Calculations on FeP2 (iron diphosphide) (#58) (keeping the RuP2 lattice) with r²SCAN yield a hole mass (harmonic mean over directions) of 2.475 m_e.
Calculations on SnSiO4 (#82) (uniaxial strain ε = -1.2% along [001]) with r²SCAN (remark: doubtful) yield a hole mass (harmonic mean over directions) of 4.530 m_e.
With LDA, we obtain for Al2AsSb (#115) (at 4 GPa) a hole mass (harmonic mean over directions) of 0.202 m_e.
With GGA-PBEsol, we obtain for 3C-SiC (F-43m) (+1.8% shear strain between [001] and [110]) a hole mass (harmonic mean over directions) of 0.512 m_e, an energy relative to the unstrained cell of 2.550 meV/atom and a shear stress of 4.387 GPa. As measured, unstrained SiC (3C, F-43m) has a hole mass of 0.45 m_e.
With r²SCAN, we obtain for O3-lithium cobalt oxide (at 10 GPa) (remark: doubtful) a hole mass (harmonic mean over directions) of 3.164 m_e.
With r²SCAN, we obtain for BaCO3 (R3m) (+4.5% uniaxial strain along [0001], other dimensions held) (remark: doubtful) a hole mass (harmonic mean over directions) of 2.599 m_e.
Calculations on K3OI (#221) (at 2 GPa) with GGA-PBEsol yield a hole mass (harmonic mean over directions) of 1.142 m_e.
Calculations on delta-HAlO2 (#31) ((001) biaxial strain, ε = -1.5%) with PBE+D3(BJ) yield a hole mass (harmonic mean over directions) of 0.930 m_e, an energy relative to the unstrained cell of 4.327 meV/atom and a mean in-plane stress, positive in tension of -6.654 GPa.